Computed values

CsKH4SO5 in Cm by MACE-MPA-0 (machine-learned potential) -> cell volume per atom 16.0 A^3/atom
cubic TiGeO4 in No. 216, at 1.5 GPa by MACE-MPA-0+D3(BJ) (machine-learned potential) -> cell volume per atom 22.6 A^3/atom
monoclinic WGe2SiO8 in No. 5 by DFT (PBEsol) -> cell volume per atom 16.7 A^3/atom
rhombohedral TiSi4C5 in No. 160, biaxially strained by +2% in the (0001) plane by GFN1-xTB (tight binding) -> cell volume per atom 11.6 A^3/atom
tetragonal LaYbTi2O6 in No. 123 by DFT (PBE) -> cell volume per atom 11.9 A^3/atom
MgZn2O3 in Cmc21, +3% biaxial strain in the (001) plane by PET-MAD-S 1.6 (machine-learned potential) -> cell volume per atom 12.0 A^3/atom
orthorhombic GeSiO4 in No. 18, biaxially strained by +2.4% in the (100) plane by DFT (PBEsol) -> cell volume per atom 8.7 A^3/atom
tetragonal LiMg14SbO16 in No. 123 by SevenNet-l3i5 (machine-learned potential) -> cell volume per atom 10.1 A^3/atom